DFT results

Formula & Space group & Case & Functional & Remark & Result \\
\hline
HCl adsorbed on amorphous Al$_2$O$_3$ (F: 7.2 nm⁻²) & - & not dissociated, surface concentration 0.90E14 cm-2 & RPBE-D3//r²SCAN+rVV10 & not checked against measurements; one small patch, and a learned potential made the glass; the surface is metastable, as it has a lower form; a bond of the surface opens & binding energy to the surface (negative if bound) -0.59 eV \\
the reaction SiH2CH3* → SiHCH3* + H* on Si-terminated hexagonal MoSi2(10-11) & - & - & RPBE//rev-vdW-DF2 & not checked against measurements & reaction energy E$_{rxn}$, non-interacting separate adsorbates -0.42 eV \\
bare (111) face of copper & - & reaction Et2S2 → C2H5S* + C2H5S* (Et2S2 = diethyl disulfide), in-plane cell area 0.88 nm² & RPBE//r²SCAN+rVV10 & r2SCAN+rVV10 missed its lab check on barriers; crowded by its periodic images & energy barrier with respect to the adsorbed state 0.27 eV; transition-state level, with the zero of energy at the separated reactants 0.56 eV \\
Cr(CO)$_6$ on an otherwise clean Co(0001) surface & - & not dissociated, surface concentration 1.19E14 cm-2 & r²SCAN+rVV10 & - & Bader net charge on the adsorbed molecule or its fragments -1.55 e; adsorbate-induced work-function shift, Δφ 0.30 eV; adsorbate spin magnetic moment from Hirshfeld partitioning (absolute value) 0.41 Bohr magnetons \\
elementary step TiBr* → Ti* + Br* on the Si-terminated (111) surface of C54-TiSi$_2$ & - & - & rev-vdW-DF2 & this method puts whole depositions too far uphill & reaction energy E$_{rxn}$, non-interacting separate adsorbates 1.04 eV \\
oxygen vacancy (V_O) in the vicinity of the Al$_2$O$_3$/Si(001) interface & - & depth 2.8 Å in a-Al$_2$O$_3$ from interface 1, top Si(001) face/Al$_2$O$_3$, site bound to 3 Al & DFT-r2SCAN & one site in one model; a nearby site is lower; a lower state of another sort isn't counted; a lower structure may be missing; the same calculation in HSE06 missed its lab check & defect level (+2/0) above E$_V$ of silicon 0.57 eV \\
gas-phase dissociation MoCl3(PMe3) → MoCl2(PMe3) + Cl & - & - & r²SCAN-D4//ωB97X-D3(BJ) & not checked against measurements; a ground state's spin is unsure & BDE at 0 K 3.76 eV \\
a-SiO$_2$ (4.1 OH/nm²) & - & band of the bend of SiH bonded to two Cl and O (mixed with the skeletal bend at SiH bonded to two Cl and O; the higher in wavenumber of 2 such; one mode per cell) at the reacting site after the step O-H* + SiHCl3 → O-SiHCl2* + HCl, 1.5 nm² per periodic cell & rev-vdW-DF2 & such values missed their lab check in r2SCAN+rVV10; one small patch, and a learned potential made the glass; the product may have lower forms & harmonic frequency ω 812 cm-1 \\
an isolated pair of neutral Pd and Hg atoms & - & lowest electronic state found, classical scattering by the repulsive part of the potential, by centre-of-mass energy & scalar-relativistic PBE0 & not checked against measurements & MTCS at 100 eV 5.65 Å²; MTCS at 300 eV 3.67 Å²; MTCS at 1000 eV 2.11 Å²; MTCS at 3000 eV 1.19 Å² \\
Ir & Fm-3m & interstitial C at the coherent twin boundary on (111) & DFT-r2SCAN & - & QTAIM charge of C at the energetically most favorable site in the fault -0.69 e; shortest interatomic distance from C at its lowest-energy position in the fault 2.026 Å; net atomic charge of C from Bader analysis, far from the fault -0.67 e; C nearest-neighbour distance far from the fault plane 2.033 Å; relaxation volume far from the fault 8.2 Å3 \\
gaseous HfS & - & name: hafnium monosulfide & ωB97X-D3(BJ) & - & Hirshfeld charge of the hafnium atom 0.39 e; Hirshfeld charge of the sulfur atom -0.39 e \\
acetylacetonate (acac) adlayer on Co/Si-terminated CoSi$_2$(110) & - & 1.62 nm² cell, acac: acetylacetonate & rev-vdW-DF2 & not checked against measurements; lies above a mixture of thinner and denser layers in rev-vdW-DF2 & integral formation energy per adsorbate at 4.3 nm⁻² coverage, vs. CH$_4$(g), H$_2$O(g) and H$_2$(g) 4.91 eV \\